With optB88-vdW//rev-vdW-DF2, we obtain for the reaction MoCl5* + Si* → MoCl4* + SiCl* on Mo(321) precovered with 5.4 Si per nm² (1.11 nm² cell) (remark: the same calculation in rev-vdW-DF2 missed its lab check on clean surfaces' barriers; an adsorbed state may be short-lived; it may split as it lands; a lower minimum lies just before the saddle; the top lies below the separated reactants or products) an activation energy Ea (reference: reactants adsorbed separately) of -0.05 eV.
With optB88-vdW//rev-vdW-DF2, we obtain for Rh(CH2CHCH2)* + H* → Rh* + CH3CHCH2* on Rh(100) (remark: the same calculation in rev-vdW-DF2 missed its lab check; the saddle is only one stage's, and another may be higher; DFT didn't follow the whole path) an activation energy Ea (reference: reactants adsorbed separately) of 0.72 eV.
With rev-vdW-DF2, we obtain for H2O* + Cl* → HCl* + OH* on Ti5Si3(0001) (Si/Ti termination) (remark: this method missed its lab check; the program warned about an electronic state) an activation energy Ea (reference: reactants adsorbed separately) of 1.29 eV.
Calculations on the reaction Ir(cod)(Cp)* + O* → Ir(cyclo[CCH2CH2CHCHCH2CH2CH])(Cp)* + OH* on Ir(211) precovered with 7.7 O per nm² (1.82 nm² cell, cod: 1,5-cyclooctadiene) with RPBE//rev-vdW-DF2 yield an activation energy Ea (reference: reactants adsorbed separately) of 0.58 eV.
Calculations on the reaction Ru(dmpd)2* + O* → Ru(dmpd)* + CH3C(CH2)CHC(CH3)CH2O* on Ru(0001) precovered with 5.0 O per nm² (1.59 nm² cell, dmpd: 2,4-dimethylpentadienyl) with RPBE//rev-vdW-DF2 (remark: the barrier may be far too high, as the path may not begin at the reactant's lowest pose; the path may rise further; only an estimate, as no saddle converged) yield an activation energy Ea (reference: reactants adsorbed separately) of 0.80 eV.
With r²SCAN+rVV10//rev-vdW-DF2, we obtain for adsorbed Nb(CH3)3Cl2 reacting with adsorbed H to give adsorbed Nb(CH3)3Cl plus adsorbed HCl on the Si-terminated (10-12) surface of NbSi2 precovered with 9.8 H per nm² (slab area 1.53 × 10⁻¹⁴ cm² per cell) (remark: the same calculation in rev-vdW-DF2 missed its lab check on clean surfaces' barriers; the layer rearranges into a higher form than its reference, and a lower one may exist; the barrier may be too low, as DFT didn't follow the whole path; DFT didn't follow the whole path) an activation energy Ea (reference: reactants adsorbed separately) of 1.76 eV.
With optB88-vdW//rev-vdW-DF2, we obtain for the reaction Ni(tmeda)Cl2* + Al(N(CH3)2)2* → Ni(tmeda)Cl* + Al(N(CH3)2)2Cl* on Al-terminated Ni2Al3(10-11) (tmeda: tetramethylethylenediamine) (remark: the same calculation in rev-vdW-DF2 missed its lab check) an activation energy Ea (reference: reactants adsorbed separately) of 0.43 eV.
Calculations on the surface step TiBr4* + SiCl3* → TiBr3* + SiBrCl3* at the (131) surface of C54-phase TiSi2 with mixed Si/Ti termination (axes a < b < c) with r²SCAN+rVV10//rev-vdW-DF2 (remark: the same calculation in rev-vdW-DF2 missed its lab check; further bonds break past the saddle; the top lies below the separated reactants or products) yield an activation energy Ea (reference: reactants adsorbed separately) of 0.46 eV.